With r2SCAN+rVV10 on rescaled r2SCAN geometries, we obtain for Cl trapped at a vacancy of Al in platinum dialuminide (Fm-3m) (Cl with 4 Pt and 6 Al neighbors) (remark: not checked against measurements; a lower, broken-up form of the interstitial isn't counted) a binding energy of interstitial chlorine to the vacancy excluding ZPE (positive for attraction) of 2.63 eV and a vacancy trap binding energy for the chlorine interstitial (attraction positive, r2SCAN ZPVE included) of 2.63 eV. With r2SCAN+rVV10 on rescaled r2SCAN geometries, we obtain for Cl trapped at a vacancy of N in Ta2N (P-31m) (the lowest of the inequivalent N sites, Cl next to 6 Ta) (remark: not checked against measurements; the lowest interstitial has a host atom off its site, which may take a high barrier to reach) a binding energy of interstitial chlorine to the vacancy excluding ZPE (positive for attraction) of 2.50 eV and a vacancy trap binding energy for the chlorine interstitial (attraction positive, r2SCAN ZPVE included) of 2.49 eV. Calculations on Cl trapped at a vacancy in copper (Fm-3m) (Cl adjacent to 12 Cu) with r2SCAN (remark: not checked against measurements; the small cell strains the interstitial, raising its energy) yield a binding energy of interstitial chlorine to the vacancy excluding ZPE (positive for attraction) of 3.56 eV and an E_b of interstitial Cl to the vacancy (with ZPE, E_b > 0 for attraction) of 3.60 eV. With r2SCAN+rVV10 on rescaled r2SCAN geometries, we obtain for Cl trapped at a vacancy of Al in copper dialuminide (I4/mcm) (Cl with 4 Al and 2 Cu neighbors) (remark: not checked against measurements) a binding energy of interstitial chlorine to the vacancy excluding ZPE (positive for attraction) of 1.60 eV and a vacancy trap binding energy for the chlorine interstitial (attraction positive, r2SCAN ZPVE included) of 1.60 eV. With RPBE on rescaled r2SCAN geometries, we obtain for Cl trapped at a vacancy of Al in scandium trialuminide (Pm-3m) (Cl with 8 Al and 4 Sc neighbors) (remark: not checked against measurements) a binding energy of interstitial chlorine to the vacancy excluding ZPE (positive for attraction) of 3.20 eV and a vacancy trap binding energy for the chlorine interstitial (attraction positive, r2SCAN ZPVE included) of 3.23 eV. With r2SCAN+rVV10 on rescaled r2SCAN geometries, we obtain for Cl trapped at a vacancy of Al in Ir-Al compound IrAl (Pm-3m) (Cl with 8 Ir and 6 Al neighbors) (remark: not checked against measurements; the real crystal is probably full of vacancies, unlike this ideal one; the small cell strains the interstitial, raising its energy) a binding energy of interstitial chlorine to the vacancy excluding ZPE (positive for attraction) of 4.15 eV and a vacancy trap binding energy for the chlorine interstitial (attraction positive, r2SCAN ZPVE included) of 4.19 eV. Calculations on Cl trapped at a vacancy in nickel (Fm-3m) (ferromagnetic, Cl with 12 Ni neighbors) with PBEsol on rescaled RPBE geometries (remark: not checked against measurements) yield a binding energy of interstitial chlorine to the vacancy excluding ZPE (positive for attraction) of 3.87 eV and an energy released on trapping interstitial chlorine at the vacancy (positive if exothermic, with RPBE zero-point correction) of 3.91 eV. Calculations on Cl trapped at a vacancy of Al in nickel monoaluminide (Pm-3m) (Cl with 8 Ni and 5 Al neighbors) with RPBE on rescaled r2SCAN geometries (remark: not checked against measurements; the small cell strains the interstitial, raising its energy; the lone vacancy reconstructs, with one Ni atom moved from its own site to a site of Al) yield a binding energy of interstitial chlorine to the vacancy excluding ZPE (positive for attraction) of 3.60 eV and a vacancy trap binding energy for the chlorine interstitial (attraction positive, r2SCAN ZPVE included) of 3.64 eV. Calculations on Cl trapped at a vacancy in platinum (Fm-3m) (Cl adjacent to 9 Pt) with r2SCAN+rVV10 on rescaled r2SCAN geometries (remark: not checked against measurements; run without spin, though r2SCAN would give the crystal moments; the small cell strains the interstitial, raising its energy) yield a binding energy of interstitial chlorine to the vacancy excluding ZPE (positive for attraction) of 3.48 eV and a vacancy trap binding energy for the chlorine interstitial (attraction positive, r2SCAN ZPVE included) of 3.52 eV. Calculations on Cl trapped at a vacancy of Ru in ruthenium monosilicide (Pm-3m) (Cl with 6 Si and 2 Ru neighbors) with PBEsol on rescaled r2SCAN geometries (remark: not checked against measurements; the small cell strains the interstitial, raising its energy) yield a binding energy of interstitial chlorine to the vacancy excluding ZPE (positive for attraction) of 4.83 eV and a vacancy trap binding energy for the chlorine interstitial (attraction positive, r2SCAN ZPVE included) of 4.84 eV. Calculations on Cl trapped at a vacancy in tungsten (Im-3m) (Cl adjacent to 9 W) with r2SCAN (remark: not checked against measurements) yield a binding energy of interstitial chlorine to the vacancy excluding ZPE (positive for attraction) of 7.44 eV and an E_b of interstitial Cl to the vacancy (with ZPE, E_b > 0 for attraction) of 7.49 eV. Calculations on Cl trapped at a vacancy of Ta in tantalum carbide (Fm-3m) (5 Ta and 9 C around the Cl atom, C of the host moved out of lattice position) with RPBE on rescaled r2SCAN geometries (remark: not checked against measurements; the small cell strains the interstitial, raising its energy) yield a binding energy of interstitial chlorine to the vacancy excluding ZPE (positive for attraction) of 4.54 eV and a vacancy trap binding energy for the chlorine interstitial (attraction positive, r2SCAN ZPVE included) of 4.54 eV. Calculations on Cl trapped at a vacancy in molybdenum (Im-3m) (Cl adjacent to 9 Mo) with r2SCAN (remark: not checked against measurements) yield a binding energy of interstitial chlorine to the vacancy excluding ZPE (positive for attraction) of 6.08 eV and an E_b of interstitial Cl to the vacancy (with ZPE, E_b > 0 for attraction) of 6.12 eV. Calculations on Cl trapped at a vacancy of Al in titanium trialuminide (I4/mmm) (minimum-energy Al position, Cl coordination: 4 Ti + 8 Al) with RPBE on rescaled r2SCAN geometries (remark: not checked against measurements) yield a binding energy of interstitial chlorine to the vacancy excluding ZPE (positive for attraction) of 4.51 eV and a vacancy trap binding energy for the chlorine interstitial (attraction positive, r2SCAN ZPVE included) of 4.54 eV. Calculations on Cl trapped at a vacancy in Pd (Fm-3m) (Cl next to 12 Pd) with r2SCAN (remark: not checked against measurements; run without spin, though r2SCAN would give the crystal moments) yield a binding energy of interstitial chlorine to the vacancy excluding ZPE (positive for attraction) of 3.08 eV and an E_b of interstitial Cl to the vacancy (with ZPE, E_b > 0 for attraction) of 3.12 eV. With RPBE on rescaled r2SCAN geometries, we obtain for Cl trapped at a vacancy of Al in Mo-Al compound Mo3Al (Pm-3n) (Cl adjacent to 11 Mo) (remark: not checked against measurements) a binding energy of interstitial chlorine to the vacancy excluding ZPE (positive for attraction) of 5.24 eV and a vacancy trap binding energy for the chlorine interstitial (attraction positive, r2SCAN ZPVE included) of 5.28 eV. With PBEsol on rescaled r2SCAN geometries, we obtain for Cl trapped at a vacancy of Al in ScAl (Pm-3m) (Cl next to 1 Al and 4 Sc) (remark: not checked against measurements) a binding energy of interstitial chlorine to the vacancy excluding ZPE (positive for attraction) of 2.08 eV and a vacancy trap binding energy for the chlorine interstitial (attraction positive, r2SCAN ZPVE included) of 2.09 eV. With r2SCAN, we obtain for Cl trapped at a vacancy of Au in purple plague (Fm-3m) (Cl adjacent to 8 Al) (remark: not checked against measurements; it has a very soft mode at the vacancy, so its vibrations are rough) an E_b of interstitial Cl to the vacancy (with ZPE, E_b > 0 for attraction) of 2.91 eV.